formula, case, method, remark, lowest principal static dielectric constant, intermediate principal static relative permittivity, largest principal component of the total (electronic + ionic) static dielectric tensor
perovskite-phase SrTiO3 with La occupying 1 of the Sr sites and Al occupying 1 of the Ti sites in 4 formula units, "minimum-energy arrangement among those tried, (001) film, biaxial in-plane strain = 0%, P1, pseudocubic coordinates with a ≤ b, monodomain, strain clamped, T = 0 K", PBEsol, "the same calculation in r2SCAN+rVV10 missed its lab check; for one orientation of the dopants; the cell is polar, so this may be a frozen ferroelectric's response; omits the quantum motion that keeps real SrTiO3 non-polar", 65.8, 120, 160
rutile polymorph of TiO2, "(101) film strained 50% of the way to the lattice of RuO2, space group P21/c, the ideal rutile cell's axes, single domain at 0 K and fixed strain", r2SCAN+rVV10 with PBEsol's Born charges and ε∞, this method missed its lab check; functionals disagree over twofold along one direction; undoped rutile TiO2 comes out much too soft, 195, 232, 349